Computed values

HfO2 in Pca21, carbon on the oxygen site complexed with silicon on the hafnium site, charge +1, spin 1/2, on the O site with 4 Hf at a mean 2.18 Å, about C1 symmetry, nucleus: Hf with 6 O at 1.99 to 2.28 Å and 1 C at 2.35 Å, 2.35 Å from the atom with the most spin / DD-PBE0 on HSE06 geometries (remark: the electron may be partly the host's own; the isotropic part lacks core polarization) / isotropic component of the ¹⁷⁷Hf hyperfine tensor -9.55 MHz / axial part (A∥ − A_iso)/2 of the ¹⁷⁷Hf hyperfine tensor -0.74 MHz